r²SCAN gives B2NP (P-4m2) (at 8 GPa) a lowest optical-branch frequency at the BZ center (negative for an imaginary mode) of 427.6 1/cm.